DFT results

Y₂Fe₂CSi₂ in #12, at 4.5 GPa | DFT (PBEsol) | lowest zone-centre optic mode frequency (negative when imaginary) 155.0 cm-1
lithium zinc phosphate in #82 | DFT (PBEsol) | lowest zone-centre optic mode frequency (negative when imaginary) 167.8 cm-1 | relative permittivity ε_r (electronic contribution, averaged over directions) 2.734 | average lattice thermal conductivity at 300 K 10.11 W m⁻¹ K⁻¹ | κ_L perpendicular to c at 300 K 9.332 W m⁻¹ K⁻¹ | c-axis component of the lattice thermal conductivity tensor at 300 K 11.67 W m⁻¹ K⁻¹ | average κ_L at 300 K (isotopically pure) 10.33 W m⁻¹ K⁻¹